First-principles data

## Ir₆PtNi [#187]
BLYP results
electronic density of states near the Fermi level (within about 0.2 eV): 1.731 states/eV per atom

## NbW₂CN₂ [#8], (001)-plane biaxial strain: -0.75%
rev-vdW-DF2 results
electronic density of states near the Fermi level (within about 0.2 eV): 0.309 states/eV per atom
ΔE vs. the undeformed cell: 2.755 meV per atom
mean in-plane stress (negative in compression): -5.680 GPa

## Co₂AgCu₂ [#12], +1% strain applied along the [001] axis
PBEsol results
electronic density of states near the Fermi level (within about 0.2 eV): 0.942 states/eV per atom
spin polarization near EF: -66.39 %
largest on-site spin moment: 1.627 Bohr magnetons
ΔE vs. the undeformed cell: 0.144 meV per atom
uniaxial stress (+ tensile, − compressive): 0.598 GPa

## NiAgCu₂ [#119], +2.4% strain applied along the [110] axis
LDA results
electronic density of states near the Fermi level (within about 0.2 eV): 0.449 states/eV per atom
average band velocity magnitude at EF: 5.910 10⁵ m/s
ΔE vs. the undeformed cell: 2.941 meV per atom
uniaxial stress (+ tensile, − compressive): 3.144 GPa

## actinium mononitride (AcN) [#186], (0001)-plane biaxial strain: +0.75%
PBEsol results
electronic density of states near the Fermi level (within about 0.2 eV): 0.069 states/eV per atom

## Tl₄AsF [#166], +1% strain applied along the [11-20] axis
PBEsol results
remark: doubtful
electronic density of states near the Fermi level (within about 0.2 eV): 0.369 states/eV per atom

## ScCoPd [#74]
PBE results
electronic density of states near the Fermi level (within about 0.2 eV): 0.867 states/eV per atom
spin polarization near EF: -34.11 %
largest on-site spin moment: 1.215 Bohr magnetons

## thorium digermanide (ThGe₂) [#141]
r2SCAN results
electronic density of states near the Fermi level (within about 0.2 eV): 0.519 states/eV per atom

## PdCd₃ [#221]
LDA results
remark: doubtful
electronic density of states near the Fermi level (within about 0.2 eV): 0.298 states/eV per atom

## RuPdZn₂ [#25]
PBEsol results
electronic density of states near the Fermi level (within about 0.2 eV): 0.701 states/eV per atom
average band velocity magnitude at EF: 3.706 10⁵ m/s

## copper(I) gallium oxide (CuGaO₂) [#99]
PBE+D3(BJ) results
electronic density of states near the Fermi level (within about 0.2 eV): 0.349 states/eV per atom
average band velocity magnitude at EF: 5.290 10⁵ m/s

## BiRuAl₂O₆ [#146], external pressure of 5 GPa
SCAN results
electronic density of states near the Fermi level (within about 0.2 eV): 0.358 states/eV per atom
spin polarization near EF: -99.94 %
largest on-site spin moment: 0.751 Bohr magnetons

## simple cubic elemental silicon, external pressure of 10 GPa
WC+SOC results
electronic density of states near the Fermi level (within about 0.2 eV): 0.397 states/eV per atom
average band velocity magnitude at EF: 13.20 10⁵ m/s

## NiCu [#59], (001)-plane biaxial strain: +0.75%
PBEsol results
electronic density of states near the Fermi level (within about 0.2 eV): 0.974 states/eV per atom
average band velocity magnitude at EF: 2.322 10⁵ m/s
spin polarization near EF: -46.13 %
largest on-site spin moment: 0.311 Bohr magnetons
ΔE vs. the undeformed cell: 0.924 meV per atom
mean in-plane stress (negative in compression): 2.240 GPa

## Ge₂In₂STe₄ [#8], external pressure of 2 GPa
r2SCAN results
electronic density of states near the Fermi level (within about 0.2 eV): 0.169 states/eV per atom

## RhAgSi2 [Pmn21], at 6 GPa
PBE results
electronic density of states near the Fermi level (within about 0.2 eV): 0.317 states/eV per atom

## WMoSi₄ [#12]
PBE results
electronic density of states near the Fermi level (within about 0.2 eV): 0.090 states/eV per atom

## Hf2TiNiSi4 [Pm]
r2SCAN+rVV10 results
electronic density of states near the Fermi level (within about 0.2 eV): 0.467 states/eV per atom

## PtPdGeSi [#6]
r2SCAN results
electronic density of states near the Fermi level (within about 0.2 eV): 0.274 states/eV per atom

## FeNiB₂ [#31], [001], [010] shear strain component = +2.25%
optB88-vdW results
remark: doubtful
electronic density of states near the Fermi level (within about 0.2 eV): 0.346 states/eV per atom

## LaRu₂Cd₂B [#123], (001)-plane biaxial strain: +3%
optB88-vdW results
electronic density of states near the Fermi level (within about 0.2 eV): 0.621 states/eV per atom
ΔE vs. the undeformed cell: 21.10 meV per atom
mean in-plane stress (negative in compression): 5.857 GPa

## Be₂SeSO₂ [#160]
PBEsol results
electronic density of states near the Fermi level (within about 0.2 eV): 0.159 states/eV per atom

## PdCoOS [R3m], +1% biaxial strain in the (11-20) plane
PBE results
remark: doubtful
electronic density of states near the Fermi level (within about 0.2 eV): 0.419 states/eV per atom

## rock salt terbium monoselenide
TPSS results
electronic density of states near the Fermi level (within about 0.2 eV): 3.671 states/eV per atom
average band velocity magnitude at EF: 0.829 10⁵ m/s
spin polarization near EF: -90.49 %
largest on-site spin moment: 5.423 Bohr magnetons
measured: ordered moment = 7.5 μB (for Tb, 4.2 K)

## RuBi2 [Pnnm], on the lattice of RuSb2
r2SCAN results
electronic density of states near the Fermi level (within about 0.2 eV): 0.095 states/eV per atom
G_Hill: 78.65 GPa
E_VRH: 205.4 GPa
isotropic Poisson ratio (VRH): 0.306
longitudinal sound velocity vl (polycrystalline): 4.584 km s⁻¹
S-wave velocity of the polycrystalline material: 2.425 km s⁻¹

## BaAu2 [P6/mmm]
SCAN results
remark: doubtful
electronic density of states near the Fermi level (within about 0.2 eV): 0.278 states/eV per atom

## Ge7C [P3m1]
r2SCAN results
electronic density of states near the Fermi level (within about 0.2 eV): 0.061 states/eV per atom

## PdCoGeSi [#99]
PBEsol results
electronic density of states near the Fermi level (within about 0.2 eV): 0.548 states/eV per atom
average band velocity magnitude at EF: 3.241 10⁵ m/s
spin polarization near EF: -25.60 %
largest on-site spin moment: 0.116 Bohr magnetons

## MnPdAs [#189]
RPBE results
electronic density of states near the Fermi level (within about 0.2 eV): 0.411 states/eV per atom
spin polarization near EF: 19.56 %
largest on-site spin moment: 3.822 Bohr magnetons

## MoReS4 [P-6m2]
PBEsol results
electronic density of states near the Fermi level (within about 0.2 eV): 0.601 states/eV per atom
largest on-site spin moment: 0.000 Bohr magnetons

## PdNi [#187], (10-10)-plane biaxial strain: +1.5%
PBEsol results
electronic density of states near the Fermi level (within about 0.2 eV): 2.036 states/eV per atom
average band velocity magnitude at EF: 2.018 10⁵ m/s
spin polarization near EF: -82.55 %
largest on-site spin moment: 0.875 Bohr magnetons

## Cr₅VC₄ [#164]
LAK results
electronic density of states near the Fermi level (within about 0.2 eV): 0.793 states/eV per atom